La₂N₂S (No. 15) was studied in HSE06, where its calculated E_gap equals 1.29 eV. Within HSE06, HgGeTe (Pnma) is found to have a calculated E_gap of 0.00 eV.